Computed values

r2SCAN run on orthorhombic DyFe₂SiC [#63] finished: max. spin moment in a sphere (excl. 4f moments) = 1.83 μ_B, energy difference E_non-AM − EAM between the most stable non-altermagnetic and altermagnetic orders = -119 meV per magnetic atom
r2SCAN run on orthorhombic Tm₂FeC₄ [#72] finished: max. spin moment in a sphere (excl. 4f moments) = 0.48 μ_B
r2SCAN run on monoclinic TmRuF₇ [#11] finished: max. spin moment in a sphere (excl. 4f moments) = 1.13 μ_B
r2SCAN+U run on quadruple perovskite TmCu₃Fe₄O₁₂ finished: max. spin moment in a sphere (excl. 4f moments) = 3.89 μ_B